anatase TiO2 (space group I41/amd), electrons / HSE06 with spin–orbit coupling / thermoelectric power (TEP) at 600 K with doping of 1e+18 per cubic centimetre: -567 μV K⁻¹ / thermoelectric power (TEP) at 600 K with doping of 1e+19 per cubic centimetre: -370 μV K⁻¹ / thermoelectric power (TEP) at 600 K with doping of 1e+20 per cubic centimetre: -184 μV K⁻¹ / thermoelectric power (TEP) at 600 K with doping of 1e+21 per cubic centimetre: -56 μV K⁻¹
Al1 As1 Ga1 P1 (space group R3m, no. 160) / r2SCAN with spin–orbit coupling / thermoelectric power of the undoped crystal parallel to the a axis at 900 K: -198 μV K⁻¹ / undoped c-axis Seebeck coefficient at 900 K: -506 μV K⁻¹
Cu1 Nd1 Si1 (space group P6_3/mmc, no. 194) / DFT-r2SCAN / bulk resistivity at room temperature: 46.0 μΩ·cm
As2 Cu1 O7 Sc1 (space group C2, no. 5) / DFT-r2SCAN (remark: signs depend on the cell's orientation) / r41^el: -1.20 pm/V / r43^el: -6.02 pm/V / r22^el: -0.05 pm/V / r52^el: -0.68 pm/V / r61^el: 0.73 pm/V / r63^el: -0.63 pm/V